| Crystal | Space group | Case | Method | Remark | Result |
|---|---|---|---|---|---|
| Pca2_1 ZrO2 (100) slab in vacuum (6 cation layers) | - | polar axis c, at +3% biaxial strain, bare | one-shot HSE06 on r²SCAN+rVV10 orbitals and geometries | not checked against measurements; it may have no barrier to the lower form; only metastable; the k-mesh can miss a band edge | EA (bulk band edge, higher-vacuum-level surface) 2.91 eV; electron affinity E_vac − EC (bulk EC, lower of the two faces' vacuum levels) 2.76 eV |
| coincidence interface of Al(111) with N-terminated TiN(111) | - | matched at 13:12 surface cells, rotated by 16.1°, TiN strained by -1.7% and -1.7% | r2SCAN meta-GGA | this method missed its lab check; an idealized interface; the clean interface may be only metastable | work of adhesion of the interface 3.92 J m⁻²; W_sep (each side retains its interfacial atoms) 4.32 J m⁻² |
| gas-phase dissociation Al(MeCp)Me2⁺ → Al(MeCp)Me⁺ + CH3 | - | - | ωB97M-V//ωB97X-D3(BJ) | not checked against measurements | dissociation energy at 0 K 0.57 eV |
| second intermediate in the aqueous cleavage of the Si-O bond of Si(OH)3-OHf(OH)3 (a cluster model of a silicate of Hf) by water (helped by H3PO4) | - | 3 further explicit waters, etchant at 1 mol/L, associative path; at this point: adduct | ωB97M-V/SMD//B3LYP-D4 | - | Si-O WBO (bond to leaving group) 0.47; IAO partial charge of the central Si 1.88 e; IAO charge on the leaving O -0.83 e |
| anatase polymorph of TiO2 doped substitutionally with 2 La (for Ti) and interstitially with 2 H per 8 formula units | - | lowest arrangement found, stress-free, space group P-1, the ideal anatase cell's axes a ≤ b, single domain at 0 K and fixed strain | r²SCAN+rVV10 with PBEsol's Born charges and ε∞ | this method missed its lab check; the anatase cell is partly reconstructed | b-axis relative permittivity between −1 and +1 MV/cm 25.9; field-induced polarization along b at 1 MV/cm 2.20 μC/cm²; dielectric energy density at an applied field of 1 MV/cm in the b direction 1.10 J/cm³ |
| hydroxylated α-cristobalite SiO2(101) (single silanols, 4.9 OH/nm²) | - | C atom (in C6H17N3Sn; bonded to 3 H and N; one of 5 alike) of the adsorbed product of the step O-Sn(NMe2)3* + H → O-Sn(NMe2)2(NMeCH2)* + H2 (earlier: Sn(NMe2)4 binds at O-H and loses NMe2 as HNMe2), coverage 0.61 per nm² | r²SCAN+rVV10 | the product may have lower forms | smallest bonded C–H distance 1.09 Å; d_max(C–H) 1.10 Å; length of the C–N bond 1.47 Å; height relative to the topmost heavy atom of the surface before adsorption 2.0 Å |
| the reaction CHNH* → CNH* + H* on Si-terminated Mo3Si(110) | - | - | optB88-vdW//rev-vdW-DF2 | not checked against measurements | ΔE_rxn (species adsorbed separately) 0.71 eV |
| *CH3N(CH2)NH2 + *O → *CH3N(CH)NH2 + *OH on W(110) | - | - | harmonic transition-state theory on optB88-vdW//rev-vdW-DF2 | the same calculation in rev-vdW-DF2 missed its lab check on barriers | log10 k_fwd (s⁻¹ per site, unit coverages) at 200 °C -0.3; log10 k_fwd (s⁻¹ per site, unit coverages) at 300 °C 2.1; log10 k_fwd (s⁻¹ per site, unit coverages) at 400 °C 3.7; log10 of the site-normalized backward rate constant in s⁻¹ at unit coverages, 300 °C 7.1 |
| rubidium–tungsten neutral-atom pair in isolation | - | lowest electronic state found, positive if the W end is positive | scalar-relativistic r²SCAN | - | electric dipole moment μ(r = 2.4 Å) -6.60 D; electric dipole moment μ(r = 2.6 Å) -6.98 D; electric dipole moment μ(r = 2.8 Å) -7.34 D |
| Cu | Fm-3m | Al_Cu + H_i defect complex, 108-site supercell, 4.00 Å apart, sharing 1 host neighbour, H beside 6 Cu | PBEsol on rescaled r²SCAN geometries | not checked against measurements | pair binding energy (positive when binding is favorable) 0.000 eV |
| gaseous POF3 | - | name: phosphoryl fluoride | binary-encounter-Bethe (BEB) theory on Hartree-Fock orbitals with an ωB97M-V threshold | not checked against measurements | electron-impact ionisation rate coefficient for Maxwellian electrons at kT = 2 eV 2e-17 m³/s; electron-impact ionisation rate coefficient for Maxwellian electrons at kT = 3 eV 2.8e-16 m³/s; electron-impact ionisation rate coefficient for Maxwellian electrons at kT = 5 eV 2.9e-15 m³/s; electron-impact ionisation rate coefficient for Maxwellian electrons at kT = 10 eV 2.3e-14 m³/s |
| missing oxygen atom in amorphous In-Ga oxide with an In-to-Ga atomic ratio of 3:1 | - | 180-atom sample no. 7, Fermi level at the conduction band minimum, against ½O2 | HSE06 (relaxed in HSE06) | a learned potential made the glass; not checked against measurements | lowest defect formation energy over all sites, charge state +2 1.26 eV; lowest defect formation energy over all sites, charge state 0 2.41 eV |
| gaseous CCl3I | - | name: trichloroiodomethane | r²SCAN-D4//ωB97X-D3(BJ) | not checked against measurements | adiabatic IP (cation fragments into a weakly bound complex) 9.22 eV; vertical electron affinity (VEA) 0.90 eV; AEA 2.04 eV; anion vertical detachment energy 2.73 eV |
| gaseous V(NEtMe)2 | - | name: bis(ethylmethylamido)vanadium | binary-encounter-Bethe (BEB) theory on Hartree-Fock orbitals with an ωB97M-V threshold | not checked against measurements; Hartree-Fock's electronic state may differ from DFT's | electron-impact ionisation rate coefficient for Maxwellian electrons at kT = 2 eV 1.2e-15 m³/s; electron-impact ionisation rate coefficient for Maxwellian electrons at kT = 3 eV 6.8e-15 m³/s; electron-impact ionisation rate coefficient for Maxwellian electrons at kT = 5 eV 3.6e-14 m³/s; electron-impact ionisation rate coefficient for Maxwellian electrons at kT = 10 eV 1.7e-13 m³/s |
| regular network O atom close to the interface of amorphous Al2O3 on amorphous InGa3Zn2O8 | - | 0.4 Å into the amorphous Al2O3 from interface 2, total charge +1, reaction: O-H → H on another O, sought towards the channel's middle | r²SCAN + harmonic transition-state theory | one path at one site in one model; only H's modes are counted, with one too many at the saddle; no tunnelling; not checked against measurements | reverse-rate isotope ratio, H over D, at T = 125 °C 2.3; reverse-rate isotope ratio, H over D, at T = 400 °C 1.6 |
| amorphous Si3N4 with 4.3 NH2 and 4.3 NH per nm² | - | tetrakis(dimethylamido)hafnium adsorbed on a full inhibitor layer of hexafluoroacetylacetone (enol) (bound by Hhfac + NH2* → C5HO2F6* + NH3; 1.7 per nm²), 1.16 nm² cell | transition-state theory on optB88-vdW//r²SCAN+rVV10 | not checked against measurements; one patch of a glass that a learned potential made; the slab has a lower form; with estimated vibrations | Arrhenius activation energy of molecular desorption at 250 °C 0.88 eV; log10 of the first-order rate constant for molecular desorption in s⁻¹ at 150 °C 8.6; log10 of the first-order rate constant for molecular desorption in s⁻¹ at 250 °C 10.7; log10 of the first-order rate constant for molecular desorption in s⁻¹ at 350 °C 12.0 |
| reaction HN(CH3)2(a) → N(CH3)2(a) + H(a) on Al-terminated γ-TiAl(110) | - | - | harmonic transition-state theory on r²SCAN+rVV10//rev-vdW-DF2 | the same calculation in rev-vdW-DF2 missed its lab check on barriers; the slab's lower magnetic state isn't used | base-10 logarithm of the forward reaction rate constant in s⁻¹ at 200 °C 3.0; base-10 logarithm of the forward reaction rate constant in s⁻¹ at 300 °C 4.8; base-10 logarithm of the forward reaction rate constant in s⁻¹ at 400 °C 6.1; log10 of the site-normalized backward rate constant in s⁻¹ at unit coverages, 300 °C 1.2; log10 of the reactive sticking coefficient at 300 °C -1.7 |
| amorphous In-Zn oxide (In:Zn = 1:2) | - | O atom (bonded to 4 Zn at 1.96 to 2.05 Å), defect-free, quenched sample 1 | r2SCAN meta-GGA | such values missed their lab check; a learned potential made the glass | ¹⁷O C_Q 1.94 MHz; EFG asymmetry parameter η 0.58 |
| (Al_Zr, V_O) defect pair at the 180° domain wall parallel to (010) in the polar orthorhombic Pca2₁ phase of ZrO2 | - | with the tetragonal pattern reversed and the polar layers in register, which is locally Pbca, charge +1, defect at (0, 0, 0) and (-0.25, -0.25, 0.25) of the non-polar parent's cell, 3-fold O site, one defect per 54 Å² of wall, wall moving with oxygen crossing the cation plane | r²SCAN on r²SCAN+rVV10 geometries | not checked against measurements | domain-wall motion barrier without the defect, for the same wall area 0.688 eV |
| AlN in the flat-layer P6_3/mmc-type hexagonal structure (planarity imposed), with Mg on 25% and Ta on 12.5% of cation sites | - | clamped to the wurtzite phase's (0001) plane at +2% biaxial strain, one quasi-random Al30Mg12Ta6N48 cell | r²SCAN+rVV10 | - | Al effective coordination number 4.0; average bond length of Al 1.897 Å; Ta effective coordination number 4.4; average bond length of Ta 1.974 Å; Mg effective coordination number 4.3; average bond length of Mg 2.025 Å |
| the Σ75 (7-51)[11-2] symmetric tilt grain boundary in diamond-cubic C | - | - | r2SCAN meta-GGA | not checked against measurements | EGB 3.074 J m⁻²; excess volume per unit area 0.06 Å |
| gas-phase reaction SiClI3 → SiClI2 + I | - | - | RPBE//PBE0-D3(BJ) | - | ΔH_298K of reaction 230.1 kJ mol⁻¹ |
| gas-phase DEA reaction SnF2(NH2)2 + e⁻ → SnF(NH2)2 + F⁻ | - | - | PBE0-D3(BJ)//ωB97X-D3(BJ) | not checked against measurements | thermochemical onset at 0 K 1.47 eV |
| TiSi2 | Fddd | substitutional tantalum impurity at the titanium site | r2SCAN meta-GGA | not checked against measurements | heat of solution of tantalum (references: bulk Ta and bulk Ti) 0.10 eV |